Computed values

gaseous Ta(OH)2, name: dihydroxotantalum | ωB97M-V//ωB97X-D3(BJ) (remark: not checked against measurements; a ground state's spin is unsure) | vertical ionization energy 7.32 eV | IP_ad 7.09 eV | E(neutral) − E(anion) with both at the neutral equilibrium geometry 0.23 eV | adiabatic electron affinity (EA_a) 0.37 eV
gaseous BeH2, name: beryllium dihydride | ωB97M-V//ωB97X-D3(BJ) (remark: not checked against measurements) | vertical ionization energy 11.93 eV | AIE (cation is a loosely bound fragment complex) 10.49 eV
gaseous SnBrI2, name: bromodiiodotin | r2SCAN-D4//ωB97X-D3(BJ) (remark: not checked against measurements) | vertical ionization energy 8.43 eV | IP_ad 7.94 eV | adiabatic electron affinity (EA_a) 3.81 eV
gaseous SiFClBr2, name: dibromochlorofluorosilane | B2GP-PLYP-D3(BJ)//ωB97X-D3(BJ) | vertical ionization energy 11.07 eV | IP_ad 10.64 eV
gaseous SiEtF, name: ethylfluorosilicon | ωB97M-V//ωB97X-D3(BJ) (remark: not checked against measurements) | vertical ionization energy 8.81 eV | IP_ad 8.52 eV | E(neutral) − E(anion) with both at the neutral equilibrium geometry 0.19 eV | VDE of the anion 0.45 eV
gaseous In(hfac), name: (hexafluoroacetylacetonato)indium | B2GP-PLYP-D3(BJ)//ωB97X-D3(BJ) (remark: not checked against measurements) | vertical ionization energy 9.75 eV | IP_ad 9.01 eV | E(neutral) − E(anion) with both at the neutral equilibrium geometry 0.86 eV | adiabatic electron affinity (EA_a) 1.47 eV | VDE of the anion 1.96 eV
gaseous AgS, name: silver monosulfide | PBE0-D3(BJ)//ωB97X-D3(BJ) (remark: not checked against measurements) | vertical ionization energy 8.43 eV | IP_ad 8.40 eV | E(neutral) − E(anion) with both at the neutral equilibrium geometry 1.85 eV | adiabatic electron affinity (EA_a) 1.86 eV | VDE of the anion 1.87 eV
gaseous ZrCl3(NHMe), name: trichloro(methylamido)zirconium | r2SCAN-D4//ωB97X-D3(BJ) (remark: not checked against measurements) | vertical ionization energy 9.39 eV | IP_ad 8.79 eV | E(neutral) − E(anion) with both at the neutral equilibrium geometry 0.48 eV | adiabatic electron affinity (EA_a) 0.94 eV | VDE of the anion 1.46 eV